Calculated properties

At the r2SCAN level, Li2FeCrO4 [P-4m2] shows a calculated minimum direct energy gap of 1.14 eV. At the r2SCAN+U level, KLi₃O₁₂U₄ [Im3̄, no. 204] shows a volume per atom of 13.4 Å³/atom. At the r2SCAN+U level, Rb2Fe3U2O10 [P1] shows an E_f of -2.43 eV atom⁻¹. At the the learned potential PET-MAD, at its own relaxed structure and not DFT's level, Ti3N4 [I4/mmm] shows a volume V after geometry optimisation with a machine-learned force field of 10.30 Å³/atom, a MLIP formation energy (MLIP-relaxed structures) of -1.510 eV atom⁻¹ and a MLIP energy above competing phases (MLIP-relaxed structures) of 175 meV atom⁻¹. According to r2SCAN+U, F₄FeLi [P3₁21, no. 152] has a volume per atom of 14.6 Å³/atom. According to PBE, Hg₃Sr [P6₃/mmc, no. 194] has a net magnetic moment μ of 0.00 Bohr magnetons per atom. According to the RPA on formation and cohesion (on PBEsol's orbitals), CSc₂Sn [P6₃/mmc, no. 194] (remark: from white Sn) has a compound formation energy from RPA total energies of -0.81 eV atom⁻¹. At the r2SCAN level, Mg3CdZnTe5 [R3m] shows a crystallographic density Dx of 4.46 g cm⁻³, an energy above the lowest-energy combination of other phases of 15 meV atom⁻¹ and an atomisation energy per atom of 2.75 eV atom⁻¹. At the r2SCAN+U+rVV10 level, CoMnO₄Zn₂ [Pc, no. 7] shows a net magnetic moment μ of 0.00 Bohr magnetons per atom. According to r2SCAN, GaMg₃N₃ [P2/m, no. 10] has an E_f of -0.83 eV atom⁻¹. At the r2SCAN+U+rVV10 level, potassium hexachloromolybdate(IV) [C2/m, no. 12] shows a crystallographic density Dx of 2.75 g cm⁻³ and an energy above the lowest-energy combination of other phases of -39 meV atom⁻¹. At the r2SCAN level, RuTi₂W₅ [P4/mmm, no. 123] shows a volume per atom of 15.6 Å³/atom. At the r2SCAN level, potassium trichloride [Pm3̄n, no. 223] shows an E_f of -0.91 eV atom⁻¹. At the r2SCAN level, calcium sulfate [Cmcm, no. 63] shows a crystallographic density Dx of 2.73 g cm⁻³, an energy above the lowest-energy combination of other phases of 40 meV atom⁻¹ and an atomisation energy per atom of 5.09 eV atom⁻¹. In experiments on it, the density is 2.96 g/cm³ (CaSO4 II (anhydrite)) and the cohesive energy is 2887.8 kJ/mol (298 K, standard enthalpy of atomisation). According to HSE06, silver hexafluoroarsenate [R3̄m, no. 166] has a calculated electronic band gap of 5.30 eV. At the r2SCAN level, OsRu₃Sc₂ [P6₃/mmc, no. 194] shows a rigidity modulus of 54 GPa and a tensile modulus of 150 GPa. At the PBE level, B₂Co₈Fe₇Mn₂ [Cmmm, no. 65] shows a volume per atom of 10.8 Å³/atom. According to r2SCAN, GeO₈W₃ [P3m1, no. 156] has a volume per atom of 10.5 Å³/atom. According to r2SCAN+rVV10, CaF₆Hg₂ [P6̄2m, no. 189] has an E_f of -2.54 eV atom⁻¹. According to r2SCAN+rVV10, BrI₆Na₃ [C2/m, no. 12] (treated as non-magnetic) has an E_f of -0.90 eV atom⁻¹. At the HSE06 level, Cd₂Lu₇Na₇O₁₆ [P222, no. 16] shows a volume per atom of 12.9 Å³/atom. At the r2SCAN level, InNi₂Ti₂ [P4₂/mnm, no. 136] shows a crystallographic density Dx of 7.40 g cm⁻³, an energy above the lowest-energy combination of other phases of -73 meV atom⁻¹, an atomisation energy per atom of 4.66 eV atom⁻¹ and a N(EF) of 0.63 per eV per atom. According to PBE, LiPrPtSn [F4̄3m, no. 216] has an E_f of -0.83 eV atom⁻¹. At the HSEsol level, AgBr₃CsRb [Cmcm, no. 63] shows an E_f of -1.44 eV atom⁻¹. According to HSE06, F₇RbSc₂ [I4/mmm, no. 139] has a calculated minimum direct energy gap of 7.90 eV. According to r2SCAN+rVV10, Rb2CuRhBr6 [Fm-3m] has an E_f of -1.08 eV atom⁻¹. According to PBE+U, F₅Mn₂ [C2/m, no. 12] has an E_f of -2.89 eV atom⁻¹. According to r2SCAN, B₄OTi₃ [R3̄m, no. 166] has a volume per atom of 8.8 Å³/atom. At the r2SCAN+U level, CrF₆KPt [F4̄3m, no. 216] shows a net magnetic moment μ of 0.56 Bohr magnetons per atom. According to r2SCAN+rVV10, CsLiMn₂Sb₂ [I4mm, no. 107] has a net magnetic moment μ of 0.00 Bohr magnetons per atom. According to r2SCAN+rVV10 with independent particles and G0W0's gap, at long wavelengths, Ac₂Rb₂S₃Se [Pm, no. 6] (gap: G0W0, wavelength: 589, thickness: 500) has an independent-particle refractive index in the long-wavelength limit of 2.01 and a long-wavelength birefringence in the independent-particle approximation of 0.077. At the PBEsol level, RaBa3Ta2O9 [P3] shows an E_f of -3.00 eV atom⁻¹.